Simulation summary

1. ordered Sc0.25Ga0.75N [Cm, No. 8]: HSE computed minimum vertical gap between the valence and conduction bands 3.42 eV, computed band-gap energy (incl. SOC) 3.37 eV